{"formula": "cubic CsMo2Se6", "sg": "Fd-3m, cubic", "xc": "DFT-PBE", "mean density of states in a window of roughly ±0.4 eV centred on EF [states/eV per atom]": 0.817}
{"formula": "tetragonal Mg2PdZn", "sg": "P4/mmm, tetragonal", "xc": "revPBE", "formation energy per atom [eV atom⁻¹]": -0.4}
{"formula": "hexagonal Li2AgF3", "sg": "P63/mcm, hexagonal", "xc": "PET-MAD-S 1.6 (machine-learned potential)", "bulk modulus [GPa]": 65}
{"formula": "hexagonal cesium magnesium iodide (CsMgI3)", "sg": "P63/mmc, hexagonal", "xc": "DFT-PBEsol", "electron effective mass m* [m₀]": 0.47}